{"formula": "WOCl4 precursor or reactant on an unpassivated α-Al2O3(0001) surface", "case": "non-dissociative adsorption, θ = 0.73 nm⁻²", "xc": "HSE06-D3//r2SCAN+rVV10", "remark": "not checked against measurements; partly dissociated, with a bond stretched by over 18%; at best metastable, as a reacted form is lower in r2SCAN+rVV10; a bond of the surface opens", "adsorption energy (negative if bound) [eV]": -3.00}
{"formula": "AlHMe2 adsorbed on amorphous SiO2 with 4.1 OH per nm²", "case": "coverage 0.69 per nm², intact", "xc": "r2SCAN+rVV10", "remark": "this method missed its lab check; one small patch, and a learned potential made the glass; counts from the monomer, though the vapour can be largely dimers; the surface is metastable, as it has a lower form; at best metastable, as a reacted form is lower in r2SCAN+rVV10", "adsorption energy (negative if bound) [eV]": -1.36}
{"formula": "MgCp2 adsorbed on fluorinated monoclinic HfO2(001), with 7.6 bridging F per nm²", "case": "non-dissociative adsorption, θ = 0.95 nm⁻²", "xc": "HSE06-D3//r2SCAN+rVV10", "remark": "not checked against measurements; partly dissociated, with a bond stretched by over 18%; one of several forms of this termination; the surface is metastable, as it has a lower form", "adsorption energy (negative if bound) [eV]": -1.72}
{"formula": "CH2 on a clean silicon (100) surface, p(2×2) reconstruction with asymmetric (buckled) dimers", "case": "non-dissociative adsorption, θ = 0.85 nm⁻²", "xc": "RPBE-D3//r2SCAN+rVV10", "remark": "the same calculation in r2SCAN+rVV10 missed its lab check", "adsorption energy (negative if bound) [eV]": -4.54}